SrNiSn3 (I4mm) was studied in r²SCAN, where its electronic DOS in a window of about ±0.2 eV centered on the Fermi energy equals 0.325 states/eV per atom, its directionally averaged bare plasma frequency equals 4.288 eV, its in-plane Drude plasma frequency equals 4.508 eV, its ħω_p,c equals 3.809 eV, its ρ_0λ averaged over transport directions equals 19.63 10⁻¹⁶ Ω m² and its ρ_0λ within the basal plane equals 18.20 10⁻¹⁶ Ω m².

RuPdP (F-43m) was studied in BLYP, where its lowest optical phonon frequency at Γ (imaginary shown as negative) equals 203.4 cm^-1.

YScP2 (R-3m) was studied in GGA-PBEsol, where its bulk elastic modulus equals 97 GPa.

Within LDA, TaRh (P4/mmm) is found to have a ΔE_f of -0.5 eV per atom.

Within MS2, Pd2GaSi (P4/mmm) is found to have an electronic DOS in a window of about ±0.2 eV centered on the Fermi energy of 0.302 states/eV per atom and a mean magnitude of the group velocity on the Fermi surface of 8.273 10⁵ m/s.

Pd5SnAs (P4/mmm) was studied in vdW-DF-C09, where its electronic DOS in a window of about ±0.2 eV centered on the Fermi energy equals 0.499 states/eV per atom.

H4NiO2Br2 (C2/m) was studied in GGA-PBEsol, where its lowest optical phonon frequency at Γ (imaginary shown as negative) equals -218.7 cm^-1.

Within vdW-DF3-opt1, SnGe4SSe4 (R3m) (remark: doubtful: it includes the strain energy of another functional's geometry) is found to have a ΔE_f of -0.3 eV per atom.

GeGaAsTe (P3m1) was studied in r2SCAN+rVV10, where its calculated VBM–CBM gap equals 0.2 eV.

Within rVV10, CuCN (P6mm) (on the lattice of AuCN) is found to have a calculated minimum vertical band gap of 1.740 eV.

Within rSCAN, Ba2P (Fm-3m) is found to have an electronic DOS in a window of about ±0.2 eV centered on the Fermi energy of 0.630 states/eV per atom and a mean magnitude of the group velocity on the Fermi surface of 3.944 10⁵ m/s.

Within GGA-PBEsol, Nb3Au2 (I4/mmm) (+1.2% biaxial strain in the (001) plane) is found to have an electronic DOS in a window of about ±0.2 eV centered on the Fermi energy of 0.666 states/eV per atom, a ΔE vs. the undeformed cell of 4.529 meV/atom and an average in-plane stress (tensile positive) of 3.475 GPa.

Ba2Sr2As2O (I4/mmm) was studied in HSE06, where its mean atomic volume equals 30 Å³ per atom.

Fe7Ga (I4/mmm) (+1.5% biaxial strain in the (110) plane) was studied in PBEsol+DMFT, where its highest long-lived on-site d-electron moment in the paramagnetic (PM) phase equals 2.323 Bohr magnetons and its maximum short-time (τ = 0) d-shell moment equals 2.614 Bohr magnetons.

Within optB88-vdW, CaReF6 (R-3m) (on the lattice of SrReF6) is found to have a largest atomic spin magnetic moment of 2.491 Bohr magnetons.

Cs3K3TeS2Se3 (R3) was studied in LDA, where its CBM effective mass equals 0.41 m_e.